Q: What does PET-MAD-S 1.6+D3(BJ) (machine-learned potential) give for the cubic SrF2(111) surface (thickness t = 6.8 Å)?
A: The surface energy is 0.5 J/m2.
Experiment gives it a surface energy of 0.42 J/m² (single crystal, (111) face, cleavage).

Task: estimate the DFT-LDA result for the TlI(001) surface (Fm-3m) (thickness t = 7.1 Å) (remark: doubtful: it includes the strain energy of another functional's geometry).
Answer: surface energy 0.1 J/m2

Task: estimate the GGA-PBEsol result for the WTiO4(100) surface (Cmmm) (thickness t = 13.3 Å).
Answer: surface energy 0.9 J/m2

Task: estimate the PET-OMat-S (machine-learned potential) result for the NiAs-type NiSe(10-10) surface (thickness t = 15.8 Å).
Answer: surface energy 0.5 J/m2

Q: What does WC give for the ScCd3(0001) surface (P63/mmc) (thickness t = 7.2 Å) (remark: doubtful: it includes the strain energy of another functional's geometry)?
A: The surface energy is 1.1 J/m2.

Task: estimate the GGA-PBE result for the B2 CoAl(110) surface (Pm-3m) (thickness t = 16.2 Å).
Answer: surface energy 2.1 J/m2

Q: What does GGA-PBEsol give for the FeB-type LaSi(010) surface (thickness t = 4.0 Å)?
A: The surface energy is 1.0 J/m2.

Q: What does GGA-PBE give for the MgZnO2(11-20) surface (R-3m) (thickness t = 4.5 Å) (remark: doubtful: it includes the strain energy of another functional's geometry)?
A: The surface energy is 2.1 J/m2.